Simulation summary

With DFT (r2SCAN), we obtain for the (310) TaBaO3 surface [Pm-3m] a surface energy of 1.2 J/m2.
With DFT (r2SCAN), we obtain for PtNi2Co [P4/mmm] a magnetic moment of 1.0 μB/atom.
With r2SCAN+rVV10, we obtain for CuBF4 [Pbca] a formation energy of -2.4 eV/atom.
With DFT (r2SCAN), we obtain for Tl2Hf4N3 [R-3m] a formation energy of -1.2 eV/atom.
Calculations on Ba9Na14K4O18 [P-3m1] with r2SCAN+rVV10 yield a density of 4.20 g/cm³, an energy above competing phases of 19 meV/atom and a cohesive energy of 3.94 eV/atom.
Calculations on Sn2Se3S [Pmmn] with r2SCAN+rVV10 yield a formation energy of -0.4 eV/atom.
With DFT (r2SCAN), we obtain for La5O2NS4 [C2/m] a volume of 22 Å³/atom.
Calculations on V6LiO7 [R-3m] with DFT (r2SCAN) yield a bulk modulus of 169 GPa.
With hybrid DFT (HSE06), we obtain for NbTl3O4 [Pmn2_1] a volume of 23 Å³/atom.
With DFT (r2SCAN), we obtain for the (10-11) surface of ZrPtGe [P-62m] a surface energy of 1.7 J/m2.
With DFT (r2SCAN), we obtain for Pd4LaBaSi4 [P4/mmm] a density of 6.86 g/cm³, an energy above competing phases of 61 meV/atom, a cohesive energy of 4.91 eV/atom and a states at Fermi level of 0.53 per eV per atom.
Calculations on Nb2PbS4 [R-3m] with r2SCAN+rVV10 yield a density of 5.98 g/cm³, an energy above competing phases of 56 meV/atom, a cohesive energy of 5.27 eV/atom and a states at Fermi level of 0.61 per eV per atom.
With DFT (r2SCAN), we obtain for BiI3O9 [P2_1/c] a density of 5.97 g/cm³, an energy above competing phases of -14 meV/atom and a cohesive energy of 2.95 eV/atom.
Calculations on the (0001) Ru4WZrSc2 surface [R-3m] with DFT (r2SCAN) yield a surface energy of 2.5 J/m2.
With DFT (r2SCAN), we obtain for the (112) surface of Zn2PtO4 [P4122] a surface energy of 1.6 J/m2.
Calculations on Hg5Cd11P32 [P1] with hybrid DFT (HSE06) yield a calculated band gap of 1.1 eV.